First-principles data

crystal	symmetry	system	theory	remark	defect formation enthalpy ΔHf [eV]
silver antimony telluride	#164	neutral Ag vacancy (site 1 of 2), 36-atom supercell, referenced to the pure elements	DFT-LDA	doubtful: it includes the strain energy of another functional's geometry	0.39
Zr2Sn3S3Se7	#8	neutral S vacancy (next to 1 Sn and 2 Zr), 30-atom supercell, referenced to the pure elements	PET-MAD-S 1.6+D3(BJ) (machine-learned potential)	-	2.74